First-principles data

GGA-PBEsol run on alpha-cristobalite SiO₂ (101) surface carrying 4.9 × 10¹⁴ single silanols/cm², band of the O-H stretch of hydrogen-bonded OH bonded to Si (mixed with the O-H stretch of weakly hydrogen-bonded OH bonded to Hf and Si; the higher in wavenumber of 2 such; one mode per cell) at the reacting site after the step O-HfCl3* + glycol → O-HfCl2(OCH2CH2OH)* + HCl (earlier: HfCl4 binds at O-H and loses Cl as HCl), 1.6 nm² cell (remark: such values missed their lab check in r2SCAN+rVV10; another conformer than in r2SCAN+rVV10; the product may have lower forms) finished: ω_harm = 3423 cm⁻¹